## 4H-SiC(0001), with one OH on each top Si atom, band of the Si-O stretch of OH bonded to Si (mixed with the bend of OH bonded to Si; motion of the slab's own bonds; 9 modes per cell) at the reacting site after the step O-H* + HfCl4 → O-HfCl3* + HCl, 1.0 nm² cell
rev-vdW-DF2 results
remark: not checked against measurements; an idealized termination; the product may have lower forms
per-cell infrared absorption intensity for light polarized normal to the surface: 81 km/mol